First-principles data

## reaction MoCp2Cl2* → MoCpCl2* + (Cp)* on Mo(110) precovered with 11.4 H per nm², periodic surface cell of 1.75 square nanometres
rev-vdW-DF2 results
remark: DFT didn't follow the whole path
molybdenum-carbon distance in the activated complex (bond being broken): 2.31 Å
ν_imag of the transition state (magnitude, slab frozen): 132 1/cm
net charge on the adsorbate at the saddle point (Bader partitioning): -0.61 e
ZPVE correction to the forward barrier height: -0.05 eV